Calculated properties

Task: estimate the r²SCAN+SOC result for the point defect Zr<sub>W</sub> in MoPt2-type WPt<sub>2</sub> (1 out of 9) (remark: doubtful: it includes the strain energy of another functional's geometry).
Answer: substitutional energy -2.18 eV

Task: estimate the MACE-MPA-0 (machine-learned potential) result for the point defect Sc<sub>Pd</sub> in Pd<sub>3</sub>In (Pm-3m) (1 out of 24).
Answer: substitutional energy -2.11 eV

Task: estimate the r2SCAN result for the point defect Gd<sub>Y</sub> in YPd<sub>5</sub>Te (P4/mmm) (1 out of 4).
Answer: substitutional energy 0.23 eV

Q: What does LDA give for the point defect Zn<sub>Li</sub> in RbLiCrO<sub>4</sub> (P6<sub>3</sub>) (1 out of 6) (remark: doubtful: it includes the strain energy of another functional's geometry)?
A: The substitutional energy is 2.40 eV.

Q: What does r²SCAN+D3(BJ) give for Al substituting for Nb (site 3 of 3) in 4H-NbSe2 (P-6m2) (1 in 12)?
A: The substitutional energy is 2.35 eV.

Q: What does SOGGA give for Nb substituting for Ta in TaRhNiZn (I-4m2) (1 in 8) (remark: doubtful: it includes the strain energy of another functional's geometry)?
A: The substitutional energy is 0.13 eV.

Task: estimate the PET-OMAD-S+D3(BJ) (machine-learned potential) result for Nb substituting for Hf in HfS3 (P21/m) (1 in 12).
Answer: substitutional energy 1.64 eV

Task: estimate the HSE06 result for the point defect Mn<sub>Fe</sub> in Zr<sub>5</sub>FeSb<sub>3</sub> (P6<sub>3</sub>/mcm) (1 out of 4) (remark: doubtful).
Answer: substitutional energy 0.63 eV

Q: What does r2SCAN give for the point defect Si<sub>Ge</sub> in Ti<sub>4</sub>Co<sub>7</sub>Ge<sub>6</sub> (Im-3m) (1 out of 12)?
A: The substitutional energy is -0.68 eV.

Task: estimate the HSE06 result for Mg substituting for Cu in KCuH2 (I-42d) (1 in 8) (remark: doubtful: it includes the strain energy of another functional's geometry).
Answer: substitutional energy 1.67 eV

Task: estimate the LDA result for the point defect Sb<sub>S</sub> (site 1 of 2) in 4Hb-tantalum disulphide (P6<sub>3</sub>/mmc) (1 out of 24) (remark: doubtful: it includes the strain energy of another functional's geometry).
Answer: substitutional energy 2.36 eV

Task: estimate the SevenNet-l3i5 (machine-learned potential) result for the point defect F<sub>N</sub> (site 4 of 4) in HfZr<sub>7</sub>N<sub>8</sub> (C2/m) (1 out of 24).
Answer: substitutional energy -0.18 eV

Q: What does LDA give for the point defect Cd<sub>Zn</sub> in Mg<sub>3</sub>AuZn<sub>2</sub> (P4/mmm) (1 out of 8) (remark: doubtful: it includes the strain energy of another functional's geometry)?
A: The substitutional energy is -0.12 eV.

Task: estimate the optB86b-vdW result for the point defect Co<sub>Cu</sub> in Ca<sub>2</sub>Pt<sub>3</sub>Cu (R-3m) (1 out of 4) (remark: doubtful: it includes the strain energy of another functional's geometry).
Answer: substitutional energy 0.47 eV

Task: estimate the r2SCAN result for the point defect Hf<sub>Nb</sub> in A15 niobium stannide (1 out of 24).
Answer: substitutional energy 0.07 eV

Q: What does r²SCAN+SOC give for As substituting for Te in Be3ZnTe4 (P-43m) (1 in 32) (remark: doubtful: it includes the strain energy of another functional's geometry)?
A: The substitutional energy is 1.10 eV.

Task: estimate the LDA result for the point defect Au<sub>Ga</sub> in Ga<sub>2</sub>S<sub>2</sub>Te (I4<sub>1</sub>md) (1 out of 12) (remark: doubtful: it includes the strain energy of another functional's geometry).
Answer: substitutional energy 2.83 eV

Q: What does PBEsol give for Te substituting for As (site 1 of 4) in CdAl4As4Se (R3m) (1 in 16)?
A: The substitutional energy is 0.83 eV.

Task: estimate the HSE06 result for the point defect Sb<sub>Se</sub> (3-fold site) in In<sub>2</sub>ZrSe<sub>3</sub> (P2<sub>1</sub>/m) (1 out of 12) (remark: doubtful: it includes the strain energy of another functional's geometry).
Answer: substitutional energy 2.09 eV

Task: estimate the r2SCAN result for the point defect Sn<sub>S</sub> in germanium disulphide (P4<sub>2</sub>/nmc) (1 out of 16) (remark: doubtful: it includes the strain energy of another functional's geometry).
Answer: substitutional energy 1.22 eV

Q: What does HSE06 give for the point defect Mg<sub>Mo</sub> in molybdenum monoboride (C2/c) (1 out of 14)?
A: The substitutional energy is 1.18 eV.

Task: estimate the PBEsol result for the point defect Ag<sub>Pt</sub> (4-fold site) in Ca<sub>2</sub>Pt<sub>3</sub>PdAl<sub>4</sub> (P-4m2) (1 out of 12).
Answer: substitutional energy 1.78 eV

Task: estimate the LDA result for the point defect Sb<sub>Ta</sub> (site 2 of 2) in Ta<sub>2</sub>W<sub>3</sub>S<sub>8</sub>Se<sub>2</sub> (P1) (1 out of 4) (remark: doubtful: it includes the strain energy of another functional's geometry).
Answer: substitutional energy 5.20 eV

Q: What does r2SCAN give for the point defect Bi<sub>As</sub> in gallium monoarsenide (P4<sub>2</sub>/mnm) (1 out of 16)?
A: The substitutional energy is 1.26 eV.

Task: estimate the MACE-MPA-0 (machine-learned potential) result for Sn substituting for Pb (next to 5 S and 1 Se) in Pb4S3Se (Cmmm) (1 in 16).
Answer: substitutional energy 0.32 eV

Q: What does PET-OMat-S (machine-learned potential) give for substitutional vanadium on the Ti site in Ti<sub>2</sub>Rh<sub>4</sub>Ni<sub>2</sub>B (I4/mmm) (1 out of 8)?
A: The substitutional energy is 1.54 eV.

Task: estimate the r²SCAN+rVV10 result for the point defect Cu<sub>Ru</sub> in YRu<sub>2</sub>Ga<sub>2</sub>B (P4/mmm) (1 out of 8).
Answer: substitutional energy 1.54 eV

Q: What does HSE06 give for Pb substituting for Al (next to 2 Al and 6 Au) in La2Au7Al3 (P2/m) (1 in 6)?
A: The substitutional energy is 0.89 eV.

Q: What does PBEsol give for the point defect Ca<sub>Mg</sub> in MgLaCuZn (F-43m) (1 out of 8) (remark: doubtful)?
A: The substitutional energy is 0.35 eV.

Task: estimate the rVV10 result for the point defect Sn<sub>Bi</sub> (site 3 of 3) in ScBi<sub>3</sub>Sb<sub>2</sub>Te<sub>9</sub> (P3m1) (1 out of 9).
Answer: substitutional energy 0.01 eV

Task: estimate the r²SCAN+SOC result for the point defect Sr<sub>La</sub> in LaBiTe (Pnma) (1 out of 8) (remark: doubtful: it includes the strain energy of another functional's geometry).
Answer: substitutional energy 0.79 eV

Task: estimate the HSE06 result for the point defect Pb<sub>Ga</sub> (site 3 of 5) in Ga<sub>5</sub>P<sub>4</sub>Sb (Cm) (1 out of 15) (remark: doubtful: it includes the strain energy of another functional's geometry).
Answer: substitutional energy 2.49 eV